amorphous In-Ga mixed oxide with a molar In-to-Ga ratio of 1:5, Ga atom (bonded to 4 O; 3.38 Å from the defect) at an O vacancy holding one H (charge -1; as H on metal; the missing O was bonded to 1 In and 2 Ga; nearest metals Ga at 1.4 Å, Ga at 1.6 Å, In at 2.4 Å, Ga at 2.9 Å and Ga at 3.4 Å)
functional: LAK on r2SCAN geometries
remark: such values missed their lab check; a learned potential made the glass; metals trap two of the electrons, and in HSE06 such forms are almost never as stable as charge +1
quadrupole coupling C_Q of ⁷¹Ga: 11.6 MHz

amorphous Ga-Zn mixed oxide with a molar Ga-to-Zn ratio of 2:1, Ga atom (bonded to 4 O; 3.99 Å from the defect) at an O vacancy holding one H (charge +1; as H on metal; the missing O was bonded to 2 Ga and 1 Zn; nearest metals Ga at 1.7 Å, Zn at 3.0 Å, Ga at 3.0 Å, Ga at 3.2 Å and Ga at 3.5 Å)
functional: HSE06 on r2SCAN geometries
remark: such values missed their lab check; a learned potential made the glass; includes a lasting rearrangement of the glass
quadrupole coupling C_Q of ⁷¹Ga: 12.0 MHz

amorphous multicomponent oxide with In, Ga and Zn cations in a mole ratio of 1:4:1, Ga atom (neighbours O at 1.86, 1.87 and 1.88 Å; H at 1.58 Å; nearest metal Ga at 3.03 Å; 1.58 Å from the defect) at an O vacancy holding one H (charge -1; as H on metal; the missing O was bonded to 1 In and 2 Ga; nearest metals Ga at 1.8 Å, Ga at 2.0 Å, In at 2.5 Å, Zn at 3.3 Å and Ga at 3.4 Å)
functional: HSE06 on r2SCAN geometries
remark: such values missed their lab check; a learned potential made the glass; it may ionize in a larger cell; metals trap two of the electrons, and in HSE06 such forms are almost never as stable as charge +1
quadrupole coupling C_Q of ⁷¹Ga: 21.9 MHz
field-gradient asymmetry η: 0.32

amorphous multicomponent oxide with In, Ga and Zn cations in a mole ratio of 2:3:1, Ga atom (bonded to 4 O; 3.69 Å from the defect) at an O vacancy holding one H (charge +1; as H on metal; the missing O was bonded to 2 Ga and 1 Zn; nearest metals Ga at 1.7 Å, Ga at 1.7 Å, Zn at 2.6 Å, Ga at 3.5 Å and Zn at 3.5 Å)
functional: LAK on r2SCAN geometries
remark: such values missed their lab check; a learned potential made the glass; includes a lasting rearrangement of the glass
quadrupole coupling C_Q of ⁷¹Ga: 10.8 MHz

amorphous Ga-Zn mixed oxide with a molar Ga-to-Zn ratio of 1:5, Ga atom (bonded to 4 O at 1.80 to 1.92 Å), defect-free, quenched sample 3
functional: r2SCAN with semicore states
remark: such values missed their lab check; a learned potential made the glass
quadrupole coupling C_Q of ⁷¹Ga: 13.7 MHz

amorphous Ga-Zn mixed oxide with a molar Ga-to-Zn ratio of 5:1, Ga atom (bonded to 5 O; 2.80 Å from the defect) at an O vacancy holding two H (charge +2; as one H on metal and a hydroxyl; the missing O was bonded to 2 Ga and 1 Zn; nearest metals Ga at 1.8 Å, Ga at 2.1 Å, Zn at 2.5 Å, Ga at 2.9 Å and Ga at 3.1 Å)
functional: HSE06 on r2SCAN geometries
remark: such values missed their lab check; a learned potential made the glass
quadrupole coupling C_Q of ⁷¹Ga: 23.1 MHz

amorphous multicomponent oxide with In, Ga and Zn cations in a mole ratio of 1:2:1, Ga atom (bonded to 5 O; 3.37 Å from the defect) at an O vacancy with one H 3.9 Å away (charge -1; as H on metal; the missing O was bonded to 2 Ga and 1 Zn; the metals nearest to the vacant site are Ga at 1.3 Å, Ga at 2.1 Å, In at 2.1 Å, Ga at 3.3 Å and Ga at 3.4 Å)
functional: r2SCAN
remark: such values missed their lab check; a learned potential made the glass; metals trap two of the electrons, and in HSE06 such forms are almost never as stable as charge +1; the sign means little, as η is near 1
quadrupole coupling C_Q of ⁷¹Ga: -18.2 MHz
field-gradient asymmetry η: 0.95

am-Ga2O3, Ga atom (bonded to 4 O at 1.82 to 1.88 Å) (the higher in coupling of 2 such), defect-free, quenched sample 6
functional: LAK on r2SCAN geometries
remark: such values missed their lab check; a learned potential made the glass
quadrupole coupling C_Q of ⁷¹Ga: 13.4 MHz

amorphous multicomponent oxide with In, Ga and Zn cations in a mole ratio of 3:2:1, Ga atom (bonded to 5 O; 3.83 Å from the defect) at interstitial H (charge +1; as a hydroxyl; nearest metals Ga at 2.2 Å, Ga at 2.4 Å, Zn at 2.5 Å, In at 3.0 Å and In at 3.0 Å)
functional: LAK on r2SCAN geometries
remark: such values missed their lab check; a learned potential made the glass
quadrupole coupling C_Q of ⁷¹Ga: -10.7 MHz

amorphous In-Ga oxide (In:Ga = 2:1), Ga atom (bonded to 4 O; 2.97 Å from the defect) at an O vacancy holding one H (charge -1; as H on metal; the missing O was bonded to 2 In and 1 Ga; nearest metals Ga at 1.6 Å, In at 1.9 Å, In at 2.4 Å, In at 3.1 Å and Ga at 3.1 Å)
functional: HSE06 on r2SCAN geometries
remark: such values missed their lab check; a learned potential made the glass; metals trap two of the electrons, and in HSE06 such forms are almost never as stable as charge +1; the sign means little, as η is near 1
quadrupole coupling C_Q of ⁷¹Ga: -18.5 MHz

amorphous Ga-Zn mixed oxide with a molar Ga-to-Zn ratio of 1:2, Ga atom (bonded to 4 O; 2.63 Å from the defect) at interstitial H (charge -1; as H on metal; nearest metals Ga at 1.7 Å, Zn at 1.7 Å, Ga at 2.6 Å, Zn at 2.9 Å and Zn at 3.3 Å)
functional: HSE06 on r2SCAN geometries
remark: such values missed their lab check; a learned potential made the glass; usually not the lowest form at this charge
quadrupole coupling C_Q of ⁷¹Ga: 11.0 MHz

amorphous InGaZnO4, Ga atom (bonded to 4 O; 3.96 Å from the defect) at an O vacancy with one H 3.4 Å away (charge -1; as H on metal; the missing O was bonded to 3 In and 1 Ga; the metals nearest to the vacant site are Ga at 1.5 Å, Zn at 1.9 Å, Ga at 2.2 Å, Zn at 3.2 Å and Ga at 3.3 Å)
functional: LAK on r2SCAN geometries
remark: such values missed their lab check; a learned potential made the glass; metals trap two of the electrons, and in HSE06 such forms are almost never as stable as charge +1
quadrupole coupling C_Q of ⁷¹Ga: -14.2 MHz